Simulation summary

We ran r2SCAN on VMnCoGe (P4mm, no. 99) and found that its crystal density is 8.445 g/cm^3, its average nearest-neighbour interatomic distance is 2.446 Å, its cell length a is 2.934 Å, its lattice parameter c is 5.422 Å and its mean bond length between the Mn site and its 14 nearest neighbours is 2.641 Å.
When CoPd₂Ni₅ (Cmmm, no. 65) is calculated with PBEsol, the crystal density is 10.18 g/cm^3, the average nearest-neighbour interatomic distance is 2.527 Å, the cell length a is 5.079 Å, the b is 7.150 Å, the lattice parameter c is 5.077 Å and the mean bond length between the Pd site and its 12 nearest neighbours is 2.535 Å.
We ran HSE06 on Pb3Mg3SSe5 (P3m1) and found that its crystal density is 6.395 g/cm^3, its average nearest-neighbour interatomic distance is 2.842 Å, its cell length a is 4.064 Å, its lattice parameter c is 20.36 Å and its mean bond length between the Mg site and its 6 nearest neighbours is 2.772 Å.
We ran r2SCAN on Ga₂NSb (P3m1, no. 156) (at a pressure of 5 GPa) and found that its crystal density is 6.483 g/cm^3, its average nearest-neighbour interatomic distance is 2.121 Å, its distance from nitrogen to the closest atom in its first coordination shell is 1.916 Å, its maximum distance from N to its first-shell neighbors is 1.969 Å and its volumetric strain is -7.675 %.
When BaTi2InO6 (Cm) is calculated with r2SCAN, the crystal density is 4.663 g/cm^3, the average nearest-neighbour interatomic distance is 1.960 Å, the cell length a is 9.381 Å, the b is 5.700 Å, the lattice parameter c is 6.660 Å and the conventional unit cell angle β is 117.4 degrees.
We ran r2SCAN on Bi₂Au₂Sn (P3m1, no. 156) and found that its crystal density is 11.61 g/cm^3, its average nearest-neighbour interatomic distance is 2.910 Å, its cell length a is 4.324 Å, its lattice parameter c is 8.221 Å and its mean first-shell distance ⟨R⟩ for the Bi site is 3.194 Å.
When Pd2TeSeS2 (P1) (P1 order with 56% unlike pairs) is calculated with PBEsol, the crystal density is 6.266 g/cm^3 and the average nearest-neighbour interatomic distance is 2.329 Å.
When Pt3Co3Ni4 (P3m1) is calculated with PBEsol, the crystal density is 13.61 g/cm^3, the average nearest-neighbour interatomic distance is 2.479 Å, the cell length a is 2.605 Å, the lattice parameter c is 20.69 Å and the mean bond length between the Pt site and its 12 nearest neighbours is 2.669 Å.
We ran r2SCAN on Mo3Cr5 (P4/mmm) and found that its crystal density is 8.745 g/cm^3, its average nearest-neighbour interatomic distance is 2.546 Å, its cell length a is 2.963 Å, its lattice parameter c is 11.85 Å and its mean bond length between the Mo site and its 8 nearest neighbours is 2.586 Å.
We ran r2SCAN on SnMoS₄ (I4₁md, no. 109) and found that its crystal density is 4.397 g/cm^3, its average nearest-neighbour interatomic distance is 2.380 Å, its cell length a is 8.281 Å, its lattice parameter c is 7.555 Å and its mean bond length between the S site and its 3 nearest neighbours is 2.497 Å.
When TaRuFeIn (F-43m) is calculated with r2SCAN, the crystal density is 12.50 g/cm^3, the average nearest-neighbour interatomic distance is 2.693 Å, the cell length a is 6.219 Å and the mean bond length between the In site and its 8 nearest neighbours is 2.693 Å.
As measured, CO2 (solid, Pa-3) has a density of 1.56 g/cm³ (solid). When CO2 (P42/mnm) is calculated with HSE06+D3, the crystal density is 1.606 g/cm^3, the average nearest-neighbour interatomic distance is 1.162 Å, the lattice parameter c is 4.815 Å and the shortest distance between carbon and a neighbouring atom is 1.162 Å.
We ran HSE06 on Sr₂Bi₂O₂Se₃ (C2/m, no. 12) and found that its crystal density is 6.413 g/cm^3, its average nearest-neighbour interatomic distance is 2.444 Å, its cell length a is 13.60 Å, its b is 4.093 Å, its lattice parameter c is 9.621 Å and its conventional unit cell angle β is 123.5 degrees.
When Sr₂MnF₆ (Cmce, no. 64) is calculated with PBEsol, the crystal density is 4.230 g/cm^3, the average nearest-neighbour interatomic distance is 2.238 Å, the cell length a is 16.83 Å, the b is 5.667 Å, the lattice parameter c is 5.666 Å and the mean bond length between the Mn site and its 4 nearest neighbours is 2.059 Å.
When LaRuMnSi2 (C2) is calculated with r2SCAN, the crystal density is 6.471 g/cm^3, the average nearest-neighbour interatomic distance is 2.564 Å, the cell length a is 5.925 Å, the b is 17.46 Å, the lattice parameter c is 5.993 Å and the conventional unit cell angle β is 119.4 degrees.
When Al₃PAs₂ (P3̄m1, no. 164) is calculated with r2SCAN, the crystal density is 4.153 g/cm^3, the average nearest-neighbour interatomic distance is 2.574 Å, the cell length a is 3.653 Å, the lattice parameter c is 9.057 Å and the mean bond length between the Al site and its 6 nearest neighbours is 2.594 Å.